We ran r²SCAN+rVV10 with HSE06 band edges on a cubic CdTe(110)/tetragonal SnO2(100) heterostructure, lattice match 4 and found that its valence band lineup (CdTe measured from SnO2) is 2.53 eV and its conduction band lineup (CdTe measured from SnO2) is 0.966 eV. When P42/mnm TiO2(100) on P42/mnm MgTa2O6(100) is calculated with r²SCAN+rVV10 with HSE06 band edges, the valence band lineup (TiO2 measured from MgTa2O6) is 0.283 eV and the conduction band lineup (TiO2 measured from MgTa2O6) is -0.786 eV. When Cm B4C(010) on C2/m As2Te3(100) is calculated with r²SCAN+rVV10 with HSE06 band edges, the valence band lineup (B4C measured from As2Te3) is -1.18 eV and the conduction band lineup (B4C measured from As2Te3) is 1.94 eV. When a 2H-AgAlO2(10-10)/tetragonal BaTiO3(110) heterostructure is calculated with r²SCAN+rVV10 with HSE06 band edges, the valence band lineup (AgAlO2 measured from BaTiO3) is 1.51 eV and the conduction band lineup (AgAlO2 measured from BaTiO3) is 1.10 eV. We ran r²SCAN+rVV10 with HSE06 band edges on a cubic BaZrO3(100)/tetragonal Ba2ZnN2(001) heterostructure, lattice match 3 and found that its valence band lineup (BaZrO3 measured from Ba2ZnN2) is -2.09 eV and its conduction band lineup (BaZrO3 measured from Ba2ZnN2) is 1.40 eV. We ran r²SCAN+rVV10 with HSE06 band edges on a hexagonal PbI2(0001) [4H polytype]/orthorhombic PdP2O6(210) heterostructure and found that its valence band lineup (PbI2 measured from PdP2O6) is 0.742 eV and its conduction band lineup (PbI2 measured from PdP2O6) is -1.01 eV. When an orthorhombic In4Se3(010)/rhombohedral Ba2BiSbO6(10-14) heterostructure is calculated with r²SCAN+rVV10 with HSE06 band edges, the valence band lineup (In4Se3 measured from Ba2BiSbO6) is 1.02 eV and the conduction band lineup (In4Se3 measured from Ba2BiSbO6) is -1.05 eV. We ran r²SCAN+rVV10 with HSE06 band edges on a tetragonal ZrO2(001)/cubic Sc4C3(100) heterostructure and found that its valence band lineup (ZrO2 measured from Sc4C3) is -4.47 eV and its conduction band lineup (ZrO2 measured from Sc4C3) is 0.256 eV. When a tetragonal HfO2(101)/rhombohedral Sb2Te3(0001) heterostructure is calculated with r²SCAN+rVV10 with HSE06 band edges, the valence band lineup (HfO2 measured from Sb2Te3) is -3.20 eV and the conduction band lineup (HfO2 measured from Sb2Te3) is 2.89 eV. When R-3m RbNdS2(10-14) on F-43m LiAlGe(110) is calculated with r²SCAN+rVV10 with HSE06 band edges (remark: 4f levels left out), the valence band lineup (RbNdS2 measured from LiAlGe) is -2.64 eV and the conduction band lineup (RbNdS2 measured from LiAlGe) is 0.108 eV. When an orthorhombic Sb2S3(100)/hexagonal Si3N4(10-10) heterostructure is calculated with r²SCAN+rVV10 with HSE06 band edges, the valence band lineup (Sb2S3 measured from Si3N4) is 0.357 eV and the conduction band lineup (Sb2S3 measured from Si3N4) is -3.65 eV. We ran r²SCAN+rVV10 with HSE06 band edges on a cubic CsPbCl3(110)/cubic Ge(110) heterostructure, lattice match 2 and found that its valence band lineup (CsPbCl3 measured from Ge) is -1.00 eV and its conduction band lineup (CsPbCl3 measured from Ge) is -0.120 eV. We ran r²SCAN+rVV10 with HSE06 band edges on P63/mmc SrIn2P2(0001) on P63/mmc MoTe2(0001) and found that its valence band lineup (SrIn2P2 measured from MoTe2) is 0.577 eV and its conduction band lineup (SrIn2P2 measured from MoTe2) is 0.371 eV. We ran r²SCAN+rVV10 with HSE06 band edges on an orthorhombic SrCaSi(001)/TiSi2-type RuAl2(101) heterostructure and found that its valence band lineup (SrCaSi measured from RuAl2) is -0.780 eV and its conduction band lineup (SrCaSi measured from RuAl2) is -0.533 eV. When an orthorhombic Bi2TeO6(010)/α-Mg3Sb2(0001) heterostructure is calculated with r²SCAN+rVV10 with HSE06 band edges, the valence band lineup (Bi2TeO6 measured from Mg3Sb2) is -2.82 eV and the conduction band lineup (Bi2TeO6 measured from Mg3Sb2) is -0.373 eV. When F-43m AlSb(110) on P4mm PbTiO3(210) is calculated with r²SCAN+rVV10 with HSE06 band edges, the valence band lineup (AlSb measured from PbTiO3) is 2.26 eV and the conduction band lineup (AlSb measured from PbTiO3) is 0.953 eV. We ran r²SCAN+rVV10 with HSE06 band edges on a trigonal PtS2(0001)/orthorhombic TaVO5(010) heterostructure and found that its valence band lineup (PtS2 measured from TaVO5) is 3.35 eV and its conduction band lineup (PtS2 measured from TaVO5) is 1.05 eV. When a tetragonal CdZnTe2(100) [zincblende (110)]/orthorhombic Sr2Si(100) heterostructure is calculated with r²SCAN+rVV10 with HSE06 band edges, the valence band lineup (CdZnTe2 measured from Sr2Si) is -0.790 eV and the conduction band lineup (CdZnTe2 measured from Sr2Si) is -0.0532 eV. When an orthorhombic TlF(100)/cubic Cu3VS4(110) heterostructure is calculated with r²SCAN+rVV10 with HSE06 band edges, the valence band lineup (TlF measured from Cu3VS4) is -1.77 eV and the conduction band lineup (TlF measured from Cu3VS4) is -0.274 eV. We ran r²SCAN+rVV10 with HSE06 band edges on a cubic ZnS(110)/trigonal CaI2(0001) heterostructure and found that its valence band lineup (ZnS measured from CaI2) is 0.325 eV and its conduction band lineup (ZnS measured from CaI2) is -0.550 eV. When P4/nmm ThOTe(001) on I-42d CuInSe2(101) is calculated with r²SCAN+rVV10 with HSE06 band edges, the valence band lineup (ThOTe measured from CuInSe2) is 0.316 eV and the conduction band lineup (ThOTe measured from CuInSe2) is 0.116 eV. When a rhombohedral Th3N4(0001)/cubic Si(111) heterostructure is calculated with r²SCAN+rVV10 with HSE06 band edges, the valence band lineup (Th3N4 measured from Si) is -0.452 eV and the conduction band lineup (Th3N4 measured from Si) is 0.667 eV. We ran r²SCAN+rVV10 with HSE06 band edges on Pca21 ZrO2(110) on R-3c NdAlO3(11-20) (remark: 4f levels left out) and found that its valence band lineup (ZrO2 measured from NdAlO3) is -0.735 eV and its conduction band lineup (ZrO2 measured from NdAlO3) is -0.910 eV. We ran r²SCAN+rVV10 with HSE06 band edges on a hexagonal MoS2(0001)/cubic InP(111)B heterostructure and found that its valence band lineup (MoS2 measured from InP) is -0.870 eV and its conduction band lineup (MoS2 measured from InP) is -0.806 eV.